Computed values

At the SG4 level, Y<sub>2</sub>Ni<sub>4</sub>GeAs<sub>3</sub> (P-4m2) shows a density of states within about 0.4 eV of the Fermi energy of 0.497 states/eV per atom.
At the PET-OMAD-S (machine-learned potential) level, ordered Ga<sub>0.5</sub>Al<sub>0.5</sub>As<sub>0.5</sub>Sb<sub>0.5</sub> (Pmc2<sub>1</sub>) shows a V/N of 25.7 Å³ per atom.
According to PBEsol+DMFT, the (001) surface plane of TaCo<sub>2</sub>B<sub>4</sub> (Immm) (6.2-Å-thick slab) has a long-time d-shell moment in the paramagnet (maximum over sites) of 0.377 Bohr magnetons, a largest instantaneous d-shell moment m<sub>inst</sub> of 1.480 Bohr magnetons and a quasiparticle mass renormalization of 1.551.
According to PBEsol, the (010) surface plane of GdRu<sub>2</sub>B<sub>2</sub> (Fddd) (6.7-Å-thick slab) has a work function of 4.25 eV.